First-principles data

compound & symmetry & system & method & ΔH$_{f}$ [eV atom⁻¹] & measured \\
\hline
PtS & P42/mmc & no spin & r2SCAN meta-GGA & -0.55 & PtS (P42/mmc): formation enthalpy = -19.86 kcal/mol (298 K) \\
BaYFe$_{4}$O$_{7}$ & C2, #5 & - & r2SCAN+U & -2.23 & - \\
V$_{7}$B$_{6}$S$_{6}$ & R-3, #148 & - & DFT (PBE) & -0.86 & - \\
CoPO$_{4}$ & P3$_{1}$21, #152 & - & r2SCAN+U & -1.89 & - \\
Pd$_{6}$Se & P4/mmm, #123 & - & DFT (PBE) & -0.09 & - \\
AgScTe$_{2}$ & I-42d, #122 & - & HSE06 hybrid DFT & -0.83 & - \\
Cs$_{7}$Ni$_{2}$F$_{11}$ & Cmmm, #65 & - & r2SCAN+U & -2.71 & - \\
NpGeSi & Cc, #9 & - & r2SCAN meta-GGA & -0.47 & - \\